Compound; Space group; Theory; Number of 4d electrons per yttrium atom in filled states; Normalized first moment of the occupied Y 4d projected density of states about EF [eV]; Number of 4d electrons per ruthenium atom in filled states; Normalized first moment of the occupied Ru 4d projected density of states about EF [eV]; Number of 4d electrons per palladium atom in filled states; Normalized first moment of the occupied Pd 4d projected density of states about EF [eV]
Y3RuPd2; P4/mmm; r2SCAN; 2.0; -2.30; 7.5; -1.75; 9.3; -3.41